First-principles data

barium calcium titanium oxide Ba2CaTi3O9 in P-3m1; vdW-DF-C09; hole mass (harmonic mean over directions): 1.120 m_e
intermetallic CuZn4 in C2/m, uniaxial strain ε = +1% along [100]; PBE; density of states within about 0.2 eV of the Fermi level: 0.180 states/eV per atom; uniaxial stress, positive in tension: 1.289 GPa
AlB5N4As2 in Cm; PET-OMAD-S (machine-learned potential); volume: 12.0 Å³ per atom
intermetallic In2AlBi3 in P3m1, in the unit cell of In2AlSb3; PBEsol; density of states within about 0.2 eV of the Fermi level: 0.046 states/eV per atom; shear modulus (Hill average): 16.15 GPa; Young's modulus (Hill average): 44.27 GPa; elastic constant C11: 82.15 GPa; elastic constant C12: 46.72 GPa; elastic constant C13: 41.86 GPa
intermetallic CoCuGa2 in Pmn21; PBEsol; density of states within about 0.2 eV of the Fermi level: 0.524 states/eV per atom
Mg3Zn3S5Se in P3m1, -1.5% uniaxial strain along [11-20]; r²SCAN; electron effective mass: 0.23 electron masses
nickel ruthenium chloride NiRuCl6 in C2; LDA; volume: 19.8 Å³ per atom
InGa2Al2As5 in Cm; revTPSS; hole mass (harmonic mean over directions): 0.156 m_e
titanium zirconium carbide TiZrC2 in P4/mmm; PBE; density: 5.775 g/cm³; mean distance to the nearest neighbour: 2.265 Å; lattice constant a: 3.218 Å; lattice constant c: 4.530 Å; mean distance from the Zr site to its 6 nearest neighbours: 2.272 Å
YNbO4 in P2/c, started as Pc; LDA; computed band gap: 3.19 eV; vs measured: YNbO4 (C2/c): optical gap 4.3 eV (luminescence excitation spectrum)
intermetallic Nd2AgGa in P4/mmm, pressure: 6 GPa; PW91; density of states within about 0.2 eV of the Fermi level: 7.088 states/eV per atom; spin polarisation near the Fermi level: 91.96 %; largest spin moment on one atom: 3.374 μB
intermetallic W3Ru in P2/m; r²SCAN; lattice constant a: 2.746 Å; lattice constant b: 4.412 Å; lattice constant c: 5.189 Å; density: 17.53 g/cm³; mean distance to the nearest neighbour: 2.692 Å; β of the conventional cell: 100.5 °